Relaxed structures from a DFT study of these cases:
- a layer of atomic F on the Mo/Si-terminated tetragonal MoSi2(110) surface; 9.3 F atoms/nm²
- subsurface interstitial F under the Mo/Si-terminated tetragonal MoSi2(110) surface
- inward diffusion of F at the Mo/Si-terminated tetragonal MoSi2(110) surface
- outward diffusion of F at the Mo/Si-terminated tetragonal MoSi2(110) surface
- the transition state for diffusion of F into the Mo/Si-terminated tetragonal MoSi2(110) surface

They can include metastable forms, forms that only their symmetry keeps from distorting, and reference structures, such as a clean host or a free molecule. Many lattices were held, and may come from another functional. Learned potentials proposed many of the starting structures, and made any amorphous part.

A slab (5 F, 18 Mo and 36 Si atoms), relaxed in rev-vdW-DF2 with the first 18 atoms held:
59
Lattice="7.8727 0 0 -3.9298 6.8142 0 0 0 24.9" pbc="T T F"
Si -0.647 1.121 5.5
Mo 1.969 1.136 5.5
Si 4.585 1.15 5.5
Mo -1.965 3.407 5.5
Si 0.651 3.421 5.5
Si 3.292 3.393 5.5
Si -3.283 5.693 5.5
Si -0.642 5.664 5.5
Mo 1.974 5.678 5.5
Mo 0 0 7.773
Si 2.616 0.014 7.773
Si -1.318 2.286 7.773
Si 1.322 2.257 7.773
Mo 3.938 2.271 7.773
Si -2.612 4.529 7.773
Mo 0.004 4.543 7.773
Si 2.62 4.557 7.773
Si 1.327 6.8 7.773
Mo 1.969 1.136 10.038
Si 4.586 1.147 10.046
Si 7.223 1.124 10.049
Mo -1.963 3.41 10.036
Si 0.651 3.421 10.045
Si 3.29 3.396 10.049
Si -3.281 5.691 10.046
Mo 1.97 5.678 10.036
Si -0.644 5.667 10.054
Si 2.619 0.009 12.337
Si -1.316 2.284 12.33
Si 1.316 2.269 12.303
Mo 3.946 2.275 12.303
Si -2.61 4.527 12.315
Mo 0.007 4.539 12.32
Si 2.621 4.555 12.33
Si 1.327 6.798 12.315
Mo 3.936 6.809 12.302
Mo 1.978 1.121 14.518
Si -0.622 1.115 14.59
Si 4.579 1.15 14.587
Si 3.285 3.368 14.59
Mo 5.891 3.4 14.603
Si -3.28 5.698 14.587
Si -0.638 5.657 14.617
Mo 1.989 5.69 14.603
Si 0.66 3.406 14.655
Si -1.168 2.256 16.733
Si 2.571 4.413 16.733
Si 2.55 0.129 16.775
Mo -0.023 4.591 16.794
Si 5.246 0.066 16.897
Mo 3.963 2.268 16.87
Si 5.198 4.579 16.897
Mo 3.934 6.791 16.87
Si 1.299 2.301 17.474
F -1.752 4.427 18.364
F 0.984 6.005 18.363
F 4.162 2.316 18.804
F 3.792 6.646 18.804
F 1.218 2.437 19.096

A slab (5 F, 18 Mo and 36 Si atoms), relaxed in rev-vdW-DF2 with the first 18 atoms held:
59
Lattice="7.8727 0 0 -3.9298 6.8142 0 0 0 24.9" pbc="T T F"
Si -0.647 1.121 5.5
Mo 1.969 1.136 5.5
Si 4.585 1.15 5.5
Mo -1.965 3.407 5.5
Si 0.651 3.421 5.5
Si 3.292 3.393 5.5
Si -3.283 5.693 5.5
Si -0.642 5.664 5.5
Mo 1.974 5.678 5.5
Mo 0 0 7.773
Si 2.616 0.014 7.773
Si -1.318 2.286 7.773
Si 1.322 2.257 7.773
Mo 3.938 2.271 7.773
Si -2.612 4.529 7.773
Mo 0.004 4.543 7.773
Si 2.62 4.557 7.773
Si 1.327 6.8 7.773
Si -0.649 1.125 10.046
Mo 1.97 1.135 10.036
Si 3.29 3.394 10.047
Mo 5.904 3.404 10.035
Si -3.28 5.689 10.046
Mo 1.977 5.68 10.039
Si 4.586 1.147 10.054
Si 0.653 3.416 10.051
Si -0.644 5.668 10.05
Mo 0.01 0.008 12.303
Si 2.616 0.022 12.327
Si 1.325 2.26 12.338
Mo 3.931 2.271 12.313
Si 6.553 2.286 12.315
Mo -0.002 4.537 12.298
Si 2.626 4.541 12.309
Si 5.257 4.532 12.324
Si 1.321 6.805 12.334
Mo 1.962 5.682 14.505
Mo 1.969 1.141 14.64
Si 7.224 1.112 14.574
Si 4.587 1.162 14.626
Mo -1.955 3.423 14.57
Si 0.657 3.434 14.607
Si -0.627 5.667 14.567
Si 4.564 5.694 14.585
Si 3.285 3.411 14.669
Mo 7.862 0.01 16.736
Si 5.139 4.57 16.748
Mo 3.989 2.236 16.802
Si -1.266 2.258 16.836
Mo -0.017 4.541 16.839
Si -1.28 6.704 16.839
Si 1.422 6.688 16.769
Si 1.376 2.424 16.891
Si 2.689 4.586 17.435
F 3.106 0.735 18.303
F 5.706 2.338 18.343
F 0.893 1.581 18.352
F -0.164 4.491 18.786
F 2.784 4.489 19.072

A slab (5 F, 18 Mo and 36 Si atoms), relaxed in rev-vdW-DF2 with the first 18 atoms held:
59
Lattice="7.8727 0 0 -3.9298 6.8142 0 0 0 24.9" pbc="T T F"
Si -0.647 1.121 5.5
Mo 1.969 1.136 5.5
Si 4.585 1.15 5.5
Mo -1.965 3.407 5.5
Si 0.651 3.421 5.5
Si 3.292 3.393 5.5
Si -3.283 5.693 5.5
Si -0.642 5.664 5.5
Mo 1.974 5.678 5.5
Mo 0 0 7.773
Si 2.616 0.014 7.773
Si -1.318 2.286 7.773
Si 1.322 2.257 7.773
Mo 3.938 2.271 7.773
Si -2.612 4.529 7.773
Mo 0.004 4.543 7.773
Si 2.62 4.557 7.773
Si 1.327 6.8 7.773
Si -0.648 1.123 10.048
Mo 1.967 1.134 10.036
Si 4.587 1.144 10.046
Mo -1.965 3.407 10.04
Si 0.655 3.416 10.046
Si 3.289 3.398 10.049
Si -0.646 5.669 10.049
Mo 1.976 5.679 10.036
Si -3.282 5.69 10.055
Mo -0.002 0.003 12.313
Si 2.61 0.018 12.329
Si -1.308 2.267 12.313
Si 1.316 2.258 12.327
Mo 3.927 2.263 12.299
Si -2.617 4.536 12.328
Mo 0.016 4.548 12.299
Si 2.619 4.563 12.328
Si 1.329 6.805 12.327
Mo 5.905 3.41 14.489
Mo 1.96 1.147 14.612
Si 4.601 1.161 14.594
Si 0.632 3.413 14.595
Si 3.314 3.385 14.553
Si -0.648 5.641 14.553
Mo 1.967 5.691 14.613
Si 4.582 5.703 14.63
Si 7.214 1.141 14.693
Mo 3.938 2.286 16.723
Mo -0.009 4.55 16.722
Si 2.636 4.445 16.757
Si 5.341 4.388 16.754
Si -1.228 6.758 16.757
Mo 3.967 6.77 16.824
Si 5.275 0.146 16.925
Si 1.172 2.32 16.925
Si 6.534 2.319 17.421
F 3.108 5.232 18.269
F -2.145 6.744 18.27
F 2.171 2.297 18.378
F 0.866 6.081 18.376
F 6.609 2.19 19.071

A slab (5 F, 18 Mo and 36 Si atoms), relaxed in rev-vdW-DF2 with the first 18 atoms held:
59
Lattice="7.8727 0 0 -3.9298 6.8142 0 0 0 24.9" pbc="T T F"
Si -0.647 1.121 5.5
Mo 1.969 1.136 5.5
Si 4.585 1.15 5.5
Mo -1.965 3.407 5.5
Si 0.651 3.421 5.5
Si 3.292 3.393 5.5
Si -3.283 5.693 5.5
Si -0.642 5.664 5.5
Mo 1.974 5.678 5.5
Mo 0 0 7.773
Si 2.616 0.014 7.773
Si -1.318 2.286 7.773
Si 1.322 2.257 7.773
Mo 3.938 2.271 7.773
Si -2.612 4.529 7.773
Mo 0.004 4.543 7.773
Si 2.62 4.557 7.773
Si 1.327 6.8 7.773
Si -0.648 1.123 10.046
Mo 1.97 1.134 10.028
Mo -1.964 3.406 10.027
Mo 1.974 5.676 10.029
Si 4.588 1.143 10.064
Si 0.657 3.416 10.06
Si 3.291 3.393 10.054
Si -0.643 5.668 10.051
Si 4.592 5.685 10.054
Mo -0.003 0.006 12.285
Si 2.624 0.01 12.313
Si 1.324 2.26 12.349
Mo 3.935 2.27 12.297
Si 6.556 2.277 12.299
Mo 0.008 4.549 12.298
Si 2.625 4.55 12.314
Si 5.258 4.532 12.337
Si 1.323 6.809 12.362
Mo 1.974 1.151 14.529
Mo 5.888 3.417 14.507
Si -0.656 1.154 14.613
Si 0.616 3.429 14.597
Si -3.258 5.708 14.561
Mo 1.98 5.685 14.554
Si 4.588 1.174 14.676
Si 3.281 3.415 14.669
Si -0.65 5.694 14.663
Si 1.303 2.252 16.695
Si 5.202 4.456 16.651
Mo 0.016 4.525 16.784
Si 1.264 6.753 16.772
Mo 3.939 6.795 16.792
Mo 3.904 2.282 16.899
Si 2.581 4.598 17.091
Si -1.645 6.345 17.879
F 3.136 0.965 18.479
F 3.095 3.728 18.546
Si 7.129 0.478 18.99
F -1.643 5.663 19.383
F -0.984 1.95 19.621
F 2.706 6.355 20.201

A slab (5 F, 18 Mo and 36 Si atoms), relaxed in rev-vdW-DF2 with the first 18 atoms held:
59
Lattice="7.8727 0 0 -3.9298 6.8142 0 0 0 24.9" pbc="T T F"
Si -0.647 1.121 5.5
Mo 1.969 1.136 5.5
Si 4.585 1.15 5.5
Mo -1.965 3.407 5.5
Si 0.651 3.421 5.5
Si 3.292 3.393 5.5
Si -3.283 5.693 5.5
Si -0.642 5.664 5.5
Mo 1.974 5.678 5.5
Mo 0 0 7.773
Si 2.616 0.014 7.773
Si -1.318 2.286 7.773
Si 1.322 2.257 7.773
Mo 3.938 2.271 7.773
Si -2.612 4.529 7.773
Mo 0.004 4.543 7.773
Si 2.62 4.557 7.773
Si 1.327 6.8 7.773
Mo 1.969 1.136 10.032
Mo -1.965 3.409 10.029
Si 0.652 3.42 10.05
Si -3.281 5.69 10.049
Mo 1.972 5.678 10.032
Si -0.65 1.127 10.052
Si 4.586 1.147 10.05
Si 3.29 3.396 10.059
Si -0.645 5.668 10.059
Mo 0.001 0 12.294
Si 2.624 0.01 12.346
Si 1.317 2.268 12.306
Mo 3.948 2.268 12.302
Si 6.554 2.281 12.337
Si -2.611 4.526 12.31
Mo -0.003 4.535 12.301
Si 2.62 4.547 12.341
Si 1.319 6.806 12.314
Mo 1.968 1.136 14.525
Mo 1.994 5.65 14.518
Si 7.21 1.092 14.588
Mo -1.968 3.414 14.585
Si 0.662 3.417 14.65
Si 3.289 3.37 14.613
Si -3.273 5.697 14.571
Si -0.608 5.671 14.645
Si 4.594 1.109 14.684
Si -1.202 2.318 16.709
Si 2.558 4.606 16.745
Mo 3.917 6.808 16.748
Si 2.537 0.122 16.766
Mo -0.028 4.593 16.833
Mo 3.934 2.279 16.888
Si 5.135 4.568 16.901
Si 1.312 2.275 17.23
Si 5.565 0.42 17.878
F -1.814 4.517 18.374
F 0.728 5.857 18.474
F 3.921 2.478 18.843
F 1.061 2.309 18.865
F 6.068 0.833 19.373

A slab (5 F, 18 Mo and 36 Si atoms), relaxed in rev-vdW-DF2 with the first 18 atoms held:
59
Lattice="7.8727 0 0 -3.9298 6.8142 0 0 0 24.9" pbc="T T F"
Si -0.647 1.121 5.5
Mo 1.969 1.136 5.5
Si 4.585 1.15 5.5
Mo -1.965 3.407 5.5
Si 0.651 3.421 5.5
Si 3.292 3.393 5.5
Si -3.283 5.693 5.5
Si -0.642 5.664 5.5
Mo 1.974 5.678 5.5
Mo 0 0 7.773
Si 2.616 0.014 7.773
Si -1.318 2.286 7.773
Si 1.322 2.257 7.773
Mo 3.938 2.271 7.773
Si -2.612 4.529 7.773
Mo 0.004 4.543 7.773
Si 2.62 4.557 7.773
Si 1.327 6.8 7.773
Mo 1.967 1.135 10.032
Si 4.586 1.148 10.048
Mo -1.964 3.409 10.03
Si 0.651 3.421 10.05
Si -3.28 5.69 10.048
Mo 1.973 5.68 10.03
Si -0.649 1.126 10.056
Si 3.289 3.398 10.053
Si -0.645 5.669 10.059
Si -1.315 2.285 12.339
Si 1.319 2.268 12.306
Mo 3.94 2.271 12.29
Si -2.611 4.533 12.314
Mo 0.01 4.542 12.303
Si 2.622 4.553 12.336
Si 1.324 6.798 12.309
Mo 3.944 6.805 12.303
Si 2.62 0.008 12.354
Mo 1.989 1.136 14.539
Mo 5.912 3.376 14.537
Si -0.633 1.112 14.574
Si 4.576 1.146 14.595
Si 0.659 3.407 14.649
Si 3.329 3.378 14.595
Si -0.659 5.635 14.649
Si -3.263 5.674 14.641
Mo 1.959 5.686 14.57
Si -1.226 2.3 16.71
Si 2.533 4.421 16.668
Si 2.561 0.113 16.784
Mo 0.001 4.573 16.819
Mo 3.939 6.8 16.751
Si 5.304 0.079 16.905
Mo 3.993 2.304 16.905
Si 1.276 2.2 17.383
Si 4.942 4.621 17.592
F 1.017 6.037 18.379
F -1.466 4.435 18.514
F 4.102 2.213 18.869
F 4.235 5.506 18.866
F 1.174 2.387 19.014

A slab (5 F, 18 Mo and 36 Si atoms), relaxed in rev-vdW-DF2 with the first 18 atoms held:
59
Lattice="7.8727 0 0 -3.9298 6.8142 0 0 0 24.9" pbc="T T F"
Si -0.647 1.121 5.5
Mo 1.969 1.136 5.5
Si 4.585 1.15 5.5
Mo -1.965 3.407 5.5
Si 0.651 3.421 5.5
Si 3.292 3.393 5.5
Si -3.283 5.693 5.5
Si -0.642 5.664 5.5
Mo 1.974 5.678 5.5
Mo 0 0 7.773
Si 2.616 0.014 7.773
Si -1.318 2.286 7.773
Si 1.322 2.257 7.773
Mo 3.938 2.271 7.773
Si -2.612 4.529 7.773
Mo 0.004 4.543 7.773
Si 2.62 4.557 7.773
Si 1.327 6.8 7.773
Mo 1.969 1.137 10.031
Si 4.586 1.146 10.05
Mo -1.966 3.409 10.027
Si -3.28 5.69 10.05
Mo 1.973 5.679 10.03
Si -0.65 1.128 10.054
Si 0.651 3.42 10.052
Si 3.289 3.398 10.057
Si -0.646 5.669 10.06
Si -1.317 2.284 12.338
Si 1.314 2.269 12.312
Mo 3.945 2.267 12.296
Si -2.608 4.531 12.313
Mo 0.001 4.537 12.297
Si 2.619 4.549 12.339
Si 1.321 6.803 12.315
Mo 3.942 6.813 12.289
Si 2.62 0.008 12.351
Mo 1.962 1.131 14.526
Mo 1.993 5.661 14.517
Si 4.602 1.117 14.643
Si 7.213 1.103 14.596
Mo -1.958 3.436 14.562
Si 3.3 3.362 14.58
Si -3.275 5.692 14.588
Si 0.663 3.421 14.669
Si -0.608 5.684 14.663
Si -1.161 2.329 16.703
Si 2.603 4.455 16.696
Si 2.428 0.102 16.816
Mo 3.997 2.201 16.778
Mo 3.822 6.803 16.795
Si 5.111 4.517 16.937
Mo 0.003 4.62 16.851
Si 1.313 2.247 17.371
F -1.817 4.482 18.408
F 0.898 5.578 18.721
Si 2.091 6.813 18.695
F 4.843 1.234 18.773
F 1.279 2.441 19.016
F 2.536 6.775 20.242

A slab (5 F, 18 Mo and 36 Si atoms), relaxed in rev-vdW-DF2 with the first 18 atoms held:
59
Lattice="7.8727 0 0 -3.9298 6.8142 0 0 0 24.9" pbc="T T F"
Si -0.647 1.121 5.5
Mo 1.969 1.136 5.5
Si 4.585 1.15 5.5
Mo -1.965 3.407 5.5
Si 0.651 3.421 5.5
Si 3.292 3.393 5.5
Si -3.283 5.693 5.5
Si -0.642 5.664 5.5
Mo 1.974 5.678 5.5
Mo 0 0 7.773
Si 2.616 0.014 7.773
Si -1.318 2.286 7.773
Si 1.322 2.257 7.773
Mo 3.938 2.271 7.773
Si -2.612 4.529 7.773
Mo 0.004 4.543 7.773
Si 2.62 4.557 7.773
Si 1.327 6.8 7.773
Mo 1.97 1.137 10.035
Si 4.588 1.149 10.043
Mo -1.964 3.409 10.041
Si 0.648 3.415 10.042
Si 3.294 3.393 10.044
Si -3.281 5.696 10.049
Si -0.648 5.667 10.045
Mo 1.97 5.681 10.04
Si -0.646 1.125 10.062
Mo 0.001 0.002 12.319
Si 2.631 0.002 12.323
Si 1.318 2.266 12.308
Mo 3.935 2.276 12.311
Mo 0.002 4.542 12.309
Si 5.254 4.537 12.308
Si 2.597 4.575 12.295
Si 1.333 6.806 12.326
Si 6.553 2.279 12.359
Si 3.39 3.56 14.441
Mo 1.96 1.049 14.488
Si 4.633 1.102 14.569
Si 0.6 3.422 14.597
Mo 5.873 3.378 14.589
Si -0.629 5.65 14.602
Mo 2.014 5.656 14.611
Si -0.629 1.143 14.668
Si -3.231 5.717 14.703
F 2.73 2.476 15.87
Mo 0.057 0.136 16.816
Mo 0.062 4.56 16.76
Si -1.283 6.775 16.782
Si 6.445 2.378 16.878
Si 2.682 4.774 17.046
Si 5.266 0.02 17.168
Si -2.532 4.714 17.324
Mo 4.044 2.52 17.525
Si 0.8 2.385 17.78
F 5.066 0.242 18.819
F -2.464 5.04 18.962
F 0.893 2.362 19.409
F 3.937 2.66 19.363

A slab (5 F, 18 Mo and 36 Si atoms), relaxed in rev-vdW-DF2 with the first 18 atoms held:
59
Lattice="7.8727 0 0 -3.9298 6.8142 0 0 0 24.9" pbc="T T F"
Si -0.647 1.121 5.5
Mo 1.969 1.136 5.5
Si 4.585 1.15 5.5
Mo -1.965 3.407 5.5
Si 0.651 3.421 5.5
Si 3.292 3.393 5.5
Si -3.283 5.693 5.5
Si -0.642 5.664 5.5
Mo 1.974 5.678 5.5
Mo 0 0 7.773
Si 2.616 0.014 7.773
Si -1.318 2.286 7.773
Si 1.322 2.257 7.773
Mo 3.938 2.271 7.773
Si -2.612 4.529 7.773
Mo 0.004 4.543 7.773
Si 2.62 4.557 7.773
Si 1.327 6.8 7.773
Mo 1.969 1.137 10.033
Si 4.586 1.146 10.048
Mo -1.966 3.409 10.027
Si -3.281 5.69 10.045
Mo 1.973 5.679 10.029
Si -0.65 1.128 10.053
Si 0.651 3.421 10.053
Si 3.288 3.397 10.058
Si -0.645 5.668 10.063
Si -1.317 2.286 12.334
Si 1.316 2.267 12.313
Mo 3.947 2.268 12.3
Si -2.609 4.533 12.303
Mo 0.001 4.538 12.301
Si 2.614 4.551 12.342
Si 1.32 6.804 12.312
Mo 3.942 6.813 12.291
Si 2.623 0.008 12.354
Mo 1.97 1.131 14.539
Mo 1.98 5.656 14.526
Si 7.218 1.095 14.572
Mo -1.949 3.443 14.56
Si 3.307 3.373 14.568
Si -3.27 5.694 14.584
Si 4.606 1.119 14.661
Si 0.668 3.411 14.689
Si -0.603 5.67 14.672
Si -1.21 2.302 16.66
Si 2.627 4.508 16.683
Mo 7.802 0.02 16.778
Si 2.531 0.055 16.791
Mo 3.966 2.238 16.774
Mo 0.014 4.53 16.953
Si 5.121 4.53 16.957
Si 1.359 2.167 17.161
F -1.748 4.506 18.413
F 0.962 2.987 18.632
Si 6.088 0.079 18.695
F 0.906 5.718 18.691
F 4.956 1.351 18.816
F 2.598 6.796 20.244

A slab (5 F, 18 Mo and 36 Si atoms), relaxed in rev-vdW-DF2 with the first 18 atoms held:
59
Lattice="7.8727 0 0 -3.9298 6.8142 0 0 0 24.9" pbc="T T F"
Si -0.647 1.121 5.5
Mo 1.969 1.136 5.5
Si 4.585 1.15 5.5
Mo -1.965 3.407 5.5
Si 0.651 3.421 5.5
Si 3.292 3.393 5.5
Si -3.283 5.693 5.5
Si -0.642 5.664 5.5
Mo 1.974 5.678 5.5
Mo 0 0 7.773
Si 2.616 0.014 7.773
Si -1.318 2.286 7.773
Si 1.322 2.257 7.773
Mo 3.938 2.271 7.773
Si -2.612 4.529 7.773
Mo 0.004 4.543 7.773
Si 2.62 4.557 7.773
Si 1.327 6.8 7.773
Si -0.639 1.115 10.034
Mo 1.972 1.13 10.033
Si 4.586 1.146 10.044
Si 0.66 3.423 10.028
Mo 5.897 3.409 10.029
Si -0.657 5.677 10.043
Mo 1.98 5.681 10.041
Si 3.297 3.402 10.07
Si 4.59 5.687 10.081
Si 6.477 2.21 12.216
Mo 0.056 4.59 12.2
Si 1.382 2.242 12.254
Mo 3.961 2.273 12.323
Mo -0.015 0.038 12.353
Si -2.563 4.517 12.396
Si 2.622 4.545 12.384
Si -1.299 6.803 12.373
Si 1.311 6.797 12.361
F -0.117 3.417 13.969
Mo 1.987 1.105 14.585
Si 3.325 3.399 14.593
Mo 1.963 5.666 14.598
Si 7.181 1.01 14.717
Si 4.572 1.136 14.734
Si 4.591 5.685 14.652
Mo 5.774 3.379 14.81
Si -0.636 5.742 14.767
Si 1.082 3.288 15.294
Si 2.547 0.124 16.897
Si -1.212 2.186 16.869
Mo -0.042 4.606 16.919
Mo 3.942 6.785 16.856
Mo 3.841 2.325 16.979
Si 2.528 4.646 16.995
Si 5.167 4.624 17.017
Si 5.204 0.017 17.324
Si 1.239 2.192 17.671
F -1.843 4.452 18.514
F 4.011 2.495 18.897
F 5.399 0.063 18.97
F 1.068 2.313 19.292

A slab (5 F, 18 Mo and 36 Si atoms), relaxed in rev-vdW-DF2 with the first 18 atoms held:
59
Lattice="7.8727 0 0 -3.9298 6.8142 0 0 0 24.9" pbc="T T F"
Si -0.647 1.121 5.5
Mo 1.969 1.136 5.5
Si 4.585 1.15 5.5
Mo -1.965 3.407 5.5
Si 0.651 3.421 5.5
Si 3.292 3.393 5.5
Si -3.283 5.693 5.5
Si -0.642 5.664 5.5
Mo 1.974 5.678 5.5
Mo 0 0 7.773
Si 2.616 0.014 7.773
Si -1.318 2.286 7.773
Si 1.322 2.257 7.773
Mo 3.938 2.271 7.773
Si -2.612 4.529 7.773
Mo 0.004 4.543 7.773
Si 2.62 4.557 7.773
Si 1.327 6.8 7.773
Si -0.618 1.072 9.971
Mo -1.974 3.426 10.005
Mo 1.974 1.14 10.054
Si 4.567 1.145 10.058
Si 0.661 3.434 10.057
Si 3.287 3.4 10.068
Si -0.645 5.67 10.072
Mo 1.965 5.676 10.053
Si 4.601 5.671 10.074
Si 6.587 2.213 11.995
Mo 3.971 6.756 12.279
Si 2.624 0.02 12.381
Si 5.266 0.019 12.369
Si 1.284 2.272 12.355
Mo 3.929 2.294 12.352
Si 5.279 4.493 12.4
Mo -0.008 4.564 12.364
Si 2.606 4.555 12.376
F -1.166 2.095 13.852
Mo 1.961 1.158 14.582
Mo 1.941 5.722 14.636
Si 4.462 1.146 14.719
Si 3.242 3.412 14.71
Si -0.661 5.695 14.725
Si 4.602 5.667 14.655
Si -0.479 0.84 14.77
Si 0.742 3.513 14.786
Mo 5.759 3.58 14.888
Si -1.143 2.275 16.836
Mo 7.824 0.016 16.894
Si 2.5 0.169 16.904
Si 2.554 4.546 16.876
Mo -0.015 4.657 16.922
Mo 3.869 2.302 16.991
Si 5.245 0.115 17.073
Si 5.12 4.687 17.108
Si 1.285 2.327 17.632
F -1.745 4.407 18.494
F 0.91 6.13 18.571
F 4.136 2.432 18.918
F 1.145 2.374 19.265

A slab (5 F, 18 Mo and 36 Si atoms), relaxed in rev-vdW-DF2 with the first 18 atoms held:
59
Lattice="7.8727 0 0 -3.9298 6.8142 0 0 0 24.9" pbc="T T F"
Si -0.647 1.121 5.5
Mo 1.969 1.136 5.5
Si 4.585 1.15 5.5
Mo -1.965 3.407 5.5
Si 0.651 3.421 5.5
Si 3.292 3.393 5.5
Si -3.283 5.693 5.5
Si -0.642 5.664 5.5
Mo 1.974 5.678 5.5
Mo 0 0 7.773
Si 2.616 0.014 7.773
Si -1.318 2.286 7.773
Si 1.322 2.257 7.773
Mo 3.938 2.271 7.773
Si -2.612 4.529 7.773
Mo 0.004 4.543 7.773
Si 2.62 4.557 7.773
Si 1.327 6.8 7.773
Mo 1.957 1.135 10.03
Si 4.587 1.153 10.028
Mo -1.958 3.419 10.028
Mo 1.971 5.68 10.02
Si -0.652 1.137 10.069
Si 0.649 3.416 10.053
Si 3.289 3.398 10.065
Si -3.283 5.697 10.055
Si -0.653 5.673 10.065
Mo 3.931 2.294 12.22
Si 1.328 6.787 12.226
Mo -0.004 0.019 12.313
Si 1.317 2.27 12.34
Mo -0.013 4.536 12.305
Si 2.631 4.521 12.339
Si 5.246 4.534 12.309
Si 2.665 0.054 12.384
Si 6.509 2.261 12.414
Si -0.798 5.561 14.522
Mo 2.021 5.593 14.495
Mo 1.956 1.134 14.595
Si -0.525 1.206 14.641
Si 3.327 3.314 14.609
Mo -1.991 3.465 14.637
Si 4.54 5.697 14.595
F 4.954 0.726 14.685
Si 0.699 3.412 14.686
Si 3.998 0.338 16.126
Si 2.503 4.504 16.686
Si 6.317 2.206 16.784
Mo 0.017 4.662 16.767
Mo 3.711 6.782 16.767
Si -2.679 4.739 16.965
Si 1.965 0.741 17.25
Mo 3.858 2.501 17.23
Si 0.62 2.529 17.929
Si 1.561 6.302 17.971
F -1.656 4.76 18.378
F 3.902 2.72 19.12
F 0.447 2.497 19.547
F 1.146 6.776 19.464

A slab (5 F, 18 Mo and 36 Si atoms), relaxed in rev-vdW-DF2 with the first 18 atoms held:
59
Lattice="7.8727 0 0 -3.9298 6.8142 0 0 0 24.9" pbc="T T F"
Si -0.647 1.121 5.5
Mo 1.969 1.136 5.5
Si 4.585 1.15 5.5
Mo -1.965 3.407 5.5
Si 0.651 3.421 5.5
Si 3.292 3.393 5.5
Si -3.283 5.693 5.5
Si -0.642 5.664 5.5
Mo 1.974 5.678 5.5
Mo 0 0 7.773
Si 2.616 0.014 7.773
Si -1.318 2.286 7.773
Si 1.322 2.257 7.773
Mo 3.938 2.271 7.773
Si -2.612 4.529 7.773
Mo 0.004 4.543 7.773
Si 2.62 4.557 7.773
Si 1.327 6.8 7.773
Mo 1.968 1.135 10.034
Si 4.585 1.147 10.05
Mo -1.964 3.409 10.03
Si 0.653 3.419 10.049
Si -3.282 5.691 10.048
Mo 1.971 5.678 10.032
Si 7.222 1.126 10.05
Si 3.289 3.398 10.054
Si -0.644 5.667 10.059
Si 2.62 0.01 12.342
Si -1.316 2.284 12.33
Si 1.317 2.265 12.314
Mo 3.945 2.274 12.299
Mo 0.009 4.535 12.311
Si 5.26 4.524 12.308
Si 2.616 4.552 12.339
Si 1.326 6.799 12.314
Mo 3.934 6.809 12.293
Mo 1.989 1.115 14.518
Si -0.624 1.145 14.585
Si 4.583 1.139 14.596
Si 3.269 3.373 14.616
Mo 5.884 3.403 14.571
Si -0.627 5.629 14.613
Si -3.271 5.684 14.56
Mo 1.984 5.697 14.589
Si 0.659 3.393 14.723
Si -1.361 6.813 16.707
Mo 7.868 0.004 16.783
Si -1.295 2.245 16.763
Si 2.598 4.511 16.76
Si 5.284 0.066 16.941
Mo 3.926 2.267 16.873
Si 5.12 4.542 16.923
Mo -0.037 4.568 16.856
F -1.738 4.435 18.379
F 0.886 6.04 18.448
F 3.697 2.211 18.792
Si 3.601 6.639 19.138
F 3.606 5.335 20.078
F 7.116 0.983 20.174

A slab (5 F, 18 Mo and 36 Si atoms), relaxed in rev-vdW-DF2 with the first 18 atoms held:
59
Lattice="7.8727 0 0 -3.9298 6.8142 0 0 0 24.9" pbc="T T F"
Si -0.647 1.121 5.5
Mo 1.969 1.136 5.5
Si 4.585 1.15 5.5
Mo -1.965 3.407 5.5
Si 0.651 3.421 5.5
Si 3.292 3.393 5.5
Si -3.283 5.693 5.5
Si -0.642 5.664 5.5
Mo 1.974 5.678 5.5
Mo 0 0 7.773
Si 2.616 0.014 7.773
Si -1.318 2.286 7.773
Si 1.322 2.257 7.773
Mo 3.938 2.271 7.773
Si -2.612 4.529 7.773
Mo 0.004 4.543 7.773
Si 2.62 4.557 7.773
Si 1.327 6.8 7.773
Mo 1.969 1.136 10.033
Mo -1.963 3.41 10.031
Si 0.653 3.419 10.046
Si -3.281 5.691 10.044
Mo 1.972 5.68 10.035
Si -0.65 1.128 10.053
Si 4.586 1.148 10.051
Si 3.289 3.397 10.057
Si -0.643 5.669 10.057
Mo 0.001 0 12.297
Si 2.623 0.014 12.344
Si 1.321 2.268 12.309
Mo 3.943 2.273 12.297
Si 6.553 2.282 12.34
Mo 0.005 4.534 12.31
Si 5.257 4.53 12.299
Si 2.622 4.552 12.344
Si 1.325 6.802 12.317
Mo 1.993 1.121 14.534
Si -0.6 1.098 14.581
Si 4.575 1.144 14.64
Si 3.275 3.363 14.63
Mo 5.865 3.404 14.566
Si -0.636 5.644 14.585
Mo 1.974 5.682 14.564
Si 4.589 5.683 14.594
Si 0.669 3.393 14.672
Si 6.511 2.222 16.626
Si 2.521 0.016 16.732
Si 2.506 4.46 16.74
Mo 7.864 0 16.767
Mo -0.024 4.547 16.762
Mo 4.017 2.262 17.024
Si -2.642 4.624 16.997
Si 1.3 6.72 17.011
Si 0.693 2.237 17.934
F 2.292 2.252 18.51
F -1.771 4.482 18.479
F 2.219 6.74 18.486
F 4.654 2.22 18.846
F 0.004 2.305 19.408
